Rh(111) (clean surface), N atom (bonded to H and 2 C, and to Rh of the surface) of intact adsorbed HNEt2, adsorbate coverage of 1.01 per nm² by r²SCAN+rVV10 => bond length d(N-H) 1.02 Å, shortest N–C bond length 1.48 Å, N-C bond length (max) 1.49 Å, N–Rh bond length to the surface 2.16 Å, height above the topmost non-hydrogen atom of the adsorbate-free surface 2.3 Å
Si(100)-(2×1) slab with one OH at the same end of every dimer in a row and one H at the opposite end, N atom (in a molecule with no bond to the surface; bonded to H and 2 C; accepting an H bond from O, donating an H bond to O) of intact adsorbed HNMe2, adsorbate coverage of 0.85 per nm² by r²SCAN+rVV10 (remark: the surface is metastable, as it has a lower form) => bond length d(N-H) 1.02 Å, bond length d(N-C) 1.46 Å, acceptor···H separation in the H bond accepted from O–H 1.55 Å, H···O distance of the donated hydrogen bond 1.99 Å, height above the topmost non-hydrogen atom of the adsorbate-free surface 1.5 Å